- Si3H8* → SiH3SiH2SiH2* + H* on Si-terminated Mo3Si(110) with 8.9 Si/nm² preadsorbed, cell cross-section 1.35 nm^2: harmonic transition-state theory on RPBE//rev-vdW-DF2 log10 of the backward rate constant in s⁻¹ (300 °C, per site at unit coverages) 1.0, log10 of the reaction probability per collision from the gas (300 °C) -14.7
- the reaction SiH2I2* → SiH2I* + I* on Si-terminated tetragonal WSi2(112) precovered with 4.8 CH3 per nm², 1.24 nm² cell: harmonic transition-state theory on RPBE//rev-vdW-DF2 (remark: the surface itself rearranges; the barrier may be too high, as the path starts above the reactants' lowest state; the layer rearranges into a higher form than its reference, and a lower one may exist) log10 of the backward rate constant in s⁻¹ (300 °C, per site at unit coverages) 5.8
- reaction Mo(PhEt)2* + O* → Mo(cyclo[C(CHCH3)CHCHCHCHCH])(PhEt)* + OH* on Mo(110), PhEt: ethylbenzene: harmonic transition-state theory on rev-vdW-DF2 (remark: this method missed its lab check on barriers; an adsorbate's ring lies on the surface, and has nearly left its metal) log10 of the backward rate constant in s⁻¹ (300 °C, per site at unit coverages) -19.2
- CH3C(CH2)CH2(ads) → CH3C(CH)CH2(ads) + H(ads) on Al/Cu-terminated θ-CuAl2(101): harmonic transition-state theory on RPBE//rev-vdW-DF2 log10 of the backward rate constant in s⁻¹ (300 °C, per site at unit coverages) 4.7